Calculated properties

- Ra4As3PH4 [R3m]: r2SCAN+D3(BJ) (remark: doubtful: it includes the strain energy of another functional's geometry) ΔE$_{mix}$ vs. R3m RaAsH and R3m RaPH 1.739 meV atom⁻¹